Simulation summary

## Hf2TiO6 in P21/c, (31-1) surface
r2SCAN+rVV10 results
surface energy: 1.33 J/m²

## orthorhombic K₂SnP₂ in Ibam
G0W0 from r2SCAN, before the exciton results
calculated band gap by G0W0, before the exciton: 2.55 eV